With r2SCAN ΔSCF on r2SCAN+rVV10 geometries, we obtain for an O atom (bonded to C and Hf) of intact adsorbed Hf(OiPr)4 on pristine Ru(0001) (adsorbed at a surface density of 0.63 × 10¹⁴ per cm²) (remark: not checked against measurements) a core-level O 1s binding-energy shift (relative to O bonded to C and Hf in gaseous Hf(OiPr)4, after adding the adsorbate-free surface's work function) of -0.42 eV, an initial-state part of the O 1s shift (relative to O bonded to C and Hf in gaseous Hf(OiPr)4, after adding the adsorbate-free surface's work function) of 1.31 eV and a final-state (screening) part of the O 1s shift (relative to O bonded to C and Hf in gaseous Hf(OiPr)4, after adding the adsorbate-free surface's work function) of -1.73 eV.
With PBEsol on r2SCAN geometries, we obtain for an extra Sb atom in amorphous W36Si14N50 (relaxed from the largest voids, mean over sites) (remark: not checked against measurements; a learned potential made the glass; the glass settled further at some sites) an E_sol vs. bulk Sb of 0.89 eV.
With LAK on r2SCAN geometries, we obtain for a Zn atom (bonded to 4 O; 3.52 Å from the defect) at an O vacancy holding two H (charge +2; as one H on metal and a hydroxyl; the missing O was bonded to 4 Zn; nearest metals Zn at 1.9 Å, Zn at 2.0 Å, Zn at 2.2 Å, Zn at 2.4 Å and Zn at 2.7 Å) in amorphous In-Zn-O with In:Zn = 1:5 (remark: such values missed their lab check; a learned potential made the glass) a ⁶⁷Zn NQCC (C_Q) of 18.2 MHz.
With DD-RSH-CAM, we obtain for a Sr_Zr center in tetragonal ZrSiO₄ [I4₁/amd] (remark: a charge may not be stable) a zero-phonon line for electron capture in charge state -1 of 6.10 eV, a relaxation energy for electron capture in charge state -1 of 1.49 eV, a ⟨ħω⟩ (e⁻ capture, initial q = -1) of 80 meV, a lower-bound estimate of the Huang–Rhys parameter S for electron trapping in charge state -1 of 18.6, a classical nonradiative multiphonon (NMP) barrier for electron capture in charge state -1 of 3.54 eV and a vertical emission energy for radiative electron capture by the -1 state of 4.60 eV.
Calculations on a Zn atom (bonded to 4 O at 1.94 to 2.19 Å; 2.5 Å from the defect's centre; 1.1 Å into the amorphous InGaZn4O7 from the interface) at an O vacancy with added H (charge +3; 1.0 Å into the amorphous HfO2 from the interface) in a stack of amorphous HfO2 on amorphous InGaZn4O7 with HSE06 ΔSCF (remark: atoms' shifts narrowly missed their lab check; one small model of the interface; includes a wider rearrangement of the stack; atoms move off their sites; the passivant doesn't stay bonded at the defect) yield a XPS binding-energy shift of Zn 2p from the same atom's defect-free value of 0.72 eV.
Calculations on an Os_Ga center in GaAs (total magnetic moment 1 μB for q = 0 and 2 μB for q = -1) with DD-r2SCAN (remark: the spin is unsure; such values missed their lab check) yield a PL band width W(0 K) for hole capture by the -1 state of 0.11 eV.
Calculations on a recoiling W atom in WS2 (2H polytype, bonded to 6 S, 150-atom cell at 0 K, at r2SCAN+rVV10's lattice, kicked along [-1 0.73 0.27 -0.02], 55° from pointing at a bonded neighbour, on a line that passes 0.8 Å from the W atom 3.1 Å ahead, one trajectory after a recoil of 51.4 eV) with r2SCAN molecular dynamics yield a PKA displacement at t = 96 fs of 2.96 angstrom, a PKA displacement at t = 141.28 fs of 3.06 angstrom, a PKA displacement at t = 210.53 fs of 2.73 angstrom, a PKA displacement at t = 313.32 fs of 2.18 angstrom, a PKA displacement at t = 473.98 fs of 1.76 angstrom and a PKA displacement at t = 703.78 fs of 2.09 angstrom.
Calculations on a free-standing (101) film of 8 cation layers cut from polar orthorhombic (Pca21) Hf0.5Zr0.5O2 (polar axis c, Hf and Zr in alternate planes, 1×2 cell, with 1 × (O²⁻ added on the positive face and O²⁻ taken off on the negative face) per 74 Å² cell) with r2SCAN+rVV10 (remark: not checked against measurements) yield an out-of-plane distance between metal-ion layers 1 and 2, numbered from the positively poled face of 1.460 angstrom, an out-of-plane distance between metal-ion layers 2 and 3, numbered from the positively poled face of 1.979 angstrom, an out-of-plane distance between metal-ion layers 3 and 4, numbered from the positively poled face of 1.790 angstrom, an out-of-plane distance between metal-ion layers 4 and 5, numbered from the positively poled face of 1.822 angstrom, an out-of-plane distance between metal-ion layers 5 and 6, numbered from the positively poled face of 1.808 angstrom and an out-of-plane distance between metal-ion layers 6 and 7, numbered from the positively poled face of 1.885 angstrom.
With RPBE//r2SCAN+rVV10, we obtain for hydroxylated monoclinic ZrO2(001), with 7.5 bridging OH per nm², after replacing 5.6 OH per nm² by F (1.07 nm² cell) a vacuum level shift relative to the unmodified surface, referenced to the electrostatic potential deep in the slab of 0.83 eV.
Calculations on an H atom (of a hydroxyl; nearest O at 0.967 and 2.69 Å; its O has Zn at 2.07 Å (which has 4 O), Zn at 2.07 Å (4 O), In at 2.26 Å (6 O)) at an O vacancy holding two H (charge +2; as one H on metal and a hydroxyl; the missing O was bonded to 4 In; nearest metals In at 2.1 Å, In at 2.3 Å, In at 2.3 Å, In at 2.6 Å and Ga at 3.5 Å) in amorphous oxide with a metal composition of In:Ga:Zn = 3:1:2 with HSE06 on r2SCAN geometries (remark: such values missed their lab check, which had only other elements; a learned potential made the glass) yield a ²H quadrupole coupling constant C_Q of 0.305 MHz and an electric-field-gradient (EFG) asymmetry η of 0.02.
With ωB97M-V//r2SCAN+rVV10, we obtain for the reaction NH3(g) + CH3* → NH2* + CH4(g) (exchange with a surface group; the molecule's H atom bonds to the surface group's C atom, and the rest of the molecule stays on the surface) at a surface Ga atom on otherwise clean GaN(10-10), strained by −1.5% in its plane (a neighbouring N bears H, 1.28 nm² cell) (remark: not checked against measurements; a higher saddle may lie on the way; the barrier may be largely the molecule's release from another site; the saddle covers only a later part of the step) an activation barrier relative to the adsorbed state of 1.67 eV and a transition state energy with respect to the isolated reactants of -0.03 eV.
With LAK on r2SCAN geometries, we obtain for an O atom (bonded to 3 In and 1 Zn; 3.19 Å from the defect) at an O vacancy holding two H (charge +2; as one H on metal and a hydroxyl; the missing O was bonded to 3 In; nearest metals In at 2.0 Å, In at 2.1 Å, In at 2.3 Å, Zn at 3.4 Å and In at 3.6 Å) in amorphous In-Zn-O with In:Zn = 5:1 (remark: such values missed their lab check; a learned potential made the glass) a C_Q (e²qQ/h) of ¹⁷O of -3.14 MHz.